Calculated properties

Task: estimate the scalar-relativistic PBE0 result for the S + Ti system (two neutral atoms in free space) (lowest electronic state found, relative to the separated-atom limit) (remark: not checked against measurements).
Answer: interaction energy (1 Å apart) 69.60 eV, interaction energy (1.1 Å apart) 44.02 eV, interaction energy (1.2 Å apart) 28.18 eV, interaction energy (1.3 Å apart) 17.15 eV, interaction energy (1.4 Å apart) 9.223 eV and interaction energy (1.5 Å apart) 3.936 eV